1T''-niobium ditelluride / r²SCAN+rVV10 / crystallographic density Dx: 7.08 g/cc / E_coh: 4.46 eV atom⁻¹ / D(EF): 0.391 per eV per atom; vs lab value: density = 7.6 g/cm³
tetragonal Zr3Al2 in P42/mnm / r2SCAN / crystallographic density Dx: 5.31 g/cc / decomposition energy ΔEd (compound minus competing phases): 37 meV atom⁻¹ / E_coh: 5.29 eV atom⁻¹ / D(EF): 0.96 per eV per atom; vs lab value: density = 5.34 g/cm³ (X-ray density)
orthorhombic Sc3Mn2Si3 in Cmcm / r2SCAN / crystallographic density Dx: 4.04 g/cc / decomposition energy ΔEd (compound minus competing phases): 2 meV atom⁻¹ / E_coh: 4.79 eV atom⁻¹ / D(EF): 0.61 per eV per atom
FeGeTe3 in Pmn21 / r²SCAN+rVV10 / crystallographic density Dx: 7.00 g/cc / decomposition energy ΔEd (compound minus competing phases): 32 meV atom⁻¹ / E_coh: 3.36 eV atom⁻¹
monoclinic Cu3O4 in P21/c / r²SCAN+U+rVV10 / crystallographic density Dx: 5.59 g/cc
monoclinic ordered In0.2Al0.8As in C2 / r²SCAN+rVV10 / crystallographic density Dx: 4.19 g/cc / decomposition energy ΔEd (compound minus competing phases): 3 meV atom⁻¹ / E_coh: 3.85 eV atom⁻¹
monoclinic RuGe2 in C2/m / r2SCAN / crystallographic density Dx: 8.76 g/cc / decomposition energy ΔEd (compound minus competing phases): 46 meV atom⁻¹ / E_coh: 4.91 eV atom⁻¹ / D(EF): 0.16 per eV per atom
triclinic BaGa4C5 in P-1 / r²SCAN+rVV10 / crystallographic density Dx: 4.96 g/cc / decomposition energy ΔEd (compound minus competing phases): 52 meV atom⁻¹ / E_coh: 5.50 eV atom⁻¹ / D(EF): 0.17 per eV per atom
Mo3PtP5 in Pnma, no spin / r²SCAN+rVV10 / crystallographic density Dx: 7.34 g/cc / E_coh: 5.03 eV atom⁻¹ / D(EF): 0.389 per eV per atom
orthorhombic lithium indium sulfide in Pnnm / r²SCAN+rVV10 / crystallographic density Dx: 4.16 g/cc / decomposition energy ΔEd (compound minus competing phases): 62 meV atom⁻¹ / E_coh: 3.66 eV atom⁻¹; vs lab value: LiInS2 (Pna21): density = 3.44 g/cm³ (single crystal, annealed, rose-coloured)
triclinic InTi3N5 in P-1 / r2SCAN / crystallographic density Dx: 5.32 g/cc / decomposition energy ΔEd (compound minus competing phases): 86 meV atom⁻¹ / E_coh: 5.75 eV atom⁻¹
monoclinic NiHf2GeTe5 in Pm / r²SCAN+rVV10 / crystallographic density Dx: 7.41 g/cc / decomposition energy ΔEd (compound minus competing phases): 61 meV atom⁻¹ / E_coh: 4.54 eV atom⁻¹ / D(EF): 0.13 per eV per atom